formula	system	theory	remark	result
a-Si2N2O with surface densities of 1.7 NH2, 3.4 OH and 3.4 NH per nm²	recoil ejection of H from the surface, outermost H coordinated to 1 N of the surface, one run after a 5.65 eV kick straight out along the normal, lateral cell area 1.18 nm², 0 K	r²SCAN molecular dynamics	a learned potential made the glass	magnetic moment within the H's atomic spheres (at 1.74 fs) 0.00 μB; magnetic moment within the H's atomic spheres (at 4.13 fs) 0.00 μB; magnetic moment within the H's atomic spheres (at 8.95 fs) 0.33 μB; magnetic moment within the H's atomic spheres (at 16.71 fs) 0.38 μB; magnetic moment within the H's atomic spheres (at 24.72 fs) 0.38 μB; magnetic moment within the H's atomic spheres (at 31.74 fs) 0.38 μB
H-passivated Si(111) (initially one H per top-layer Si) with HF added at a coverage of 1.7 nm⁻²	recoil ejection of H from the surface, outermost H coordinated to 1 Si of the surface, one run after a 4.474 eV kick straight out along the normal, lateral cell area 1.15 nm², 0 K	r²SCAN molecular dynamics	-	magnetic moment within the H's atomic spheres (at 1.88 fs) 0.00 μB; magnetic moment within the H's atomic spheres (at 4.05 fs) 0.00 μB; magnetic moment within the H's atomic spheres (at 6.83 fs) 0.22 μB; magnetic moment within the H's atomic spheres (at 10.54 fs) 0.32 μB; magnetic moment within the H's atomic spheres (at 16 fs) 0.36 μB